- elementary step CH3N(C)CH* + * → CH3NCH* + C* on Rh(111): harmonic transition-state theory on r²SCAN+rVV10//rev-vdW-DF2 (remark: the same calculation in rev-vdW-DF2 missed its lab check on barriers; the slab's lower magnetic state isn't used) log10 of the forward rate constant in s⁻¹ at 200 °C 5.6, log10 of the forward rate constant in s⁻¹ at 300 °C 6.9, log10 of the forward rate constant in s⁻¹ at 400 °C 7.8, 300 °C reverse rate constant per site at unit coverages, log10(k/s⁻¹) 0.4
- reaction Al(hfac)(CH3)* → Al(hfac)* + CH3* on Al-terminated θ-CuAl2(001), hfac: hexafluoroacetylacetonate: harmonic transition-state theory on rev-vdW-DF2 (remark: this method missed its lab check on barriers) log10 of the forward rate constant in s⁻¹ at 200 °C -3.7, log10 of the forward rate constant in s⁻¹ at 300 °C -0.8, log10 of the forward rate constant in s⁻¹ at 400 °C 1.2, 300 °C reverse rate constant per site at unit coverages, log10(k/s⁻¹) 6.8
- the reaction MoOF* → MoF* + O* on Mo(110): harmonic transition-state theory on r²SCAN+rVV10//rev-vdW-DF2 (remark: the same calculation in rev-vdW-DF2 missed its lab check on barriers) log10 of the forward rate constant in s⁻¹ at 200 °C 5.6, log10 of the forward rate constant in s⁻¹ at 300 °C 6.8, log10 of the forward rate constant in s⁻¹ at 400 °C 7.7, 300 °C reverse rate constant per site at unit coverages, log10(k/s⁻¹) 5.3
- the reaction 2 NH* → NH2* + N* on N/Ti-terminated TiN(100): harmonic transition-state theory on optB88-vdW//rev-vdW-DF2 (remark: the same calculation in rev-vdW-DF2 missed its lab check on barriers) log10 of the site-normalized forward rate constant in s⁻¹ at unit coverages, 200 °C -0.6, log10 of the site-normalized forward rate constant in s⁻¹ at unit coverages, 300 °C 1.5, log10 of the site-normalized forward rate constant in s⁻¹ at unit coverages, 400 °C 3.1, 300 °C reverse rate constant per site at unit coverages, log10(k/s⁻¹) 6.3
- Al(CH3)* + H* → Al* + CH4* on the Co(0001) surface: harmonic transition-state theory on optB88-vdW//rev-vdW-DF2 (remark: the same calculation in rev-vdW-DF2 missed its lab check on barriers) log10 of the site-normalized forward rate constant in s⁻¹ at unit coverages, 200 °C -8.2, log10 of the site-normalized forward rate constant in s⁻¹ at unit coverages, 300 °C -4.6, log10 of the site-normalized forward rate constant in s⁻¹ at unit coverages, 400 °C -2.0, 300 °C reverse rate constant per site at unit coverages, log10(k/s⁻¹) 0.3
- reaction cyclo[CH(SiCl)CHCHCHCH]* → cyclo[CH(Si)CHCHCHCH]* + Cl* on Si-terminated ZrSi2(021) (axes c < a < b): harmonic transition-state theory on r²SCAN+rVV10//rev-vdW-DF2 (remark: the same calculation in rev-vdW-DF2 missed its lab check on barriers) log10 of the forward rate constant in s⁻¹ at 200 °C 8.1, log10 of the forward rate constant in s⁻¹ at 300 °C 9.2, log10 of the forward rate constant in s⁻¹ at 400 °C 10.0, 300 °C reverse rate constant per site at unit coverages, log10(k/s⁻¹) 1.1
- Mo(NH)Br_ads + H_ads → Mo(NH)_ads + HBr_ads on Mo2N(001) (β phase, Mo/N-terminated): harmonic transition-state theory on rev-vdW-DF2 (remark: this method missed its lab check on barriers; probably too high; only an estimate, as no saddle converged) log10 of the site-normalized forward rate constant in s⁻¹ at unit coverages, 200 °C -16.5, log10 of the site-normalized forward rate constant in s⁻¹ at unit coverages, 300 °C -11.0, log10 of the site-normalized forward rate constant in s⁻¹ at unit coverages, 400 °C -7.2
- surface reaction CH3N(CH3)CH2C(CH2)O* + O* ⟶ CH3N(CH2)CH2C(CH2)O* + OH* on the Cu(111) slab: harmonic transition-state theory on rev-vdW-DF2 (remark: this method missed its lab check on barriers) log10 of the site-normalized forward rate constant in s⁻¹ at unit coverages, 200 °C 2.4, log10 of the site-normalized forward rate constant in s⁻¹ at unit coverages, 300 °C 4.2, log10 of the site-normalized forward rate constant in s⁻¹ at unit coverages, 400 °C 5.4, 300 °C reverse rate constant per site at unit coverages, log10(k/s⁻¹) 5.4